First-principles data

(1 0 0) monoclinic Sr$_{3}$Mg$_{2}$Zn$_{7}$ surface (C2/m), 14.0 Å film by r2SCAN => calculated band gap 0.00 eV
rhombohedral Ga$_{7}$N$_{3}$As$_{4}$ (R3) by HSE06 => calculated band gap 1.33 eV
(11$\bar{2}$0) hexagonal Ru$_{5}$Ni$_{3}$ surface (P$\bar{6}$m2), 4.0 Å film by HSE06 => calculated band gap 0.00 eV
FeCr2Se4 (C2/m), (010) surface, 7.2 Å film by PBEsol => calculated band gap 0.00 eV